{"compound": "cubic-derived (Fm-3m) HfO2 (111) film with 5 layers of metal ions and vacuum on both sides", "system": "double-sided H2O adsorption, 2 per side per 44 Å² cell", "method": "one-shot HSE06 on r²SCAN+rVV10 orbitals and geometries", "remark": "the same calculation in r2SCAN+rVV10 missed its lab check; the film left that phase as it relaxed, and what it became depends on the search; the bare film was held to its symmetry", "energy change from the bare film (per H2O taken up, negative if favorable) [eV]": -1.500}